Computed values

## Sn3Ge5 (Pmm2)
DFT (r2SCAN) results
theoretical band gap: 0.00 eV

## cubic CeO2, (110) biaxial strain, ε_∥ = -4.5%, ε_⊥ = 0
r2SCAN0+SOC results
theoretical band gap: 4.86 eV
measured: unstrained CeO2 (Fm-3m): band gap = 3.2 eV (bulk)

## SiO2 (C2), uniaxially strained by +0.75% along [100]
hybrid DFT (HSE06) results
theoretical band gap: 7.52 eV
measured: unstrained SiO2 (phase not stated): band gap = 8.8 eV (approximate value)

## TlBiTe2 (R3m)
HISS results
theoretical band gap: 1.02 eV

## ordered Hf0.5Ti0.5S2 (P-3m1), (0001) biaxial strain, ε = +2.4%
r2SCAN+D3(BJ) results
theoretical band gap: 0.55 eV

## RbGeH2 (C2)
DFT (r2SCAN) results
theoretical band gap: 2.33 eV

## Ti3Si (I4/mmm)
hybrid DFT (HSE06) results
theoretical band gap: 0.00 eV

## CsZnAs (P63/mmc)
r2SCANh results
theoretical band gap: 1.24 eV

## ordered In0.25Ga0.75P (R3m)
CAM-B3LYP results
theoretical band gap: 4.45 eV

## Ag2SbOF5 (Imm2)
GW (G0W0 from r2SCAN) results
theoretical band gap: 4.50 eV

## Ba5SrB2P2O6 (P-6m2)
GW (G0W0 from HSE06) results
theoretical band gap: 3.38 eV

## YGaH6 (R-3m)
SCAN+rVV10 results
theoretical band gap: 0.00 eV

## HfRuVN3 (Imm2), using the HfTiVN3 cell parameters
hybrid DFT (HSE06) results
remark: doubtful: the cell isn't fully relaxed
theoretical band gap: 0.00 eV

## Hg2Cu3 (C2/m)
hybrid DFT (HSE06) results
theoretical band gap: 0.00 eV

## GaAl3N3As (Cm), under 8 GPa pressure
rVV10 results
theoretical band gap: 0.00 eV

## GeSi2 (Imma), +1% uniaxial strain along [010], other dimensions held
DFT (r2SCAN) results
theoretical band gap: 0.64 eV